First-principles data

| Compound | Functional | Nearest surface N distance from adsorbate Ti [Å] | Shortest adsorbate-surface Ti-Ti bond length [Å] | Nearest surface Ti distance from adsorbate N [Å] | Nearest surface Ti distance from adsorbate Cl [Å] | Longest Ti-N bond length in the adsorbate [Å] | C–N bond distance in the adsorbate [Å] |
|---|---|---|---|---|---|---|---|
| Ti(N(CH3)2)2(HCl)NCl adsorbed on N/Ti-terminated TiN(100) | rev-vdW-DF2 | 2.02 | 2.78 | 1.84 | 2.60 | 2.19 | 1.47 |